{"compound": "Ti4Zn", "space_group": "No. 139", "system": "point defect Ti_Zn^{0}, 25-atom cell", "method": "HSE06 hybrid DFT", "density of states within about 0.4 eV of the Fermi level [states/eV per atom]": 0.875}
{"compound": "NiSbAs", "space_group": "No. 31", "method": "r2SCAN meta-GGA", "density of states within about 0.4 eV of the Fermi level [states/eV per atom]": 0.375}
{"compound": "Hf20Pd11Pt", "space_group": "No. 139", "method": "r2SCAN meta-GGA", "density of states within about 0.4 eV of the Fermi level [states/eV per atom]": 0.712}
{"compound": "Co3CdN", "space_group": "Pm-3m", "system": "O substituting for N, 1 in 7", "method": "r2SCAN meta-GGA", "remark": "doubtful", "density of states within about 0.4 eV of the Fermi level [states/eV per atom]": 0.454}